RuAcGe (P4/nmm)
functional: r2SCAN
phonon-limited resistivity at 300 K along the best direction in r2SCAN: 40.76 μΩ cm
ratio of the highest to the lowest resistivity by direction in r2SCAN: 1.4
phonon-limited resistivity at 77 K by Ziman's formula in r2SCAN: 10.10 μΩ cm
rise of the phonon-limited resistivity with temperature at 300 K in r2SCAN: 0.35 % per K
Drude lifetime of the electrons at 300 K in r2SCAN: 7.3 fs
plasma energy in r2SCAN: 3.65 eV

YSb3 (Pm-3m)
functional: r2SCAN
energy of formation: -0.38 eV per atom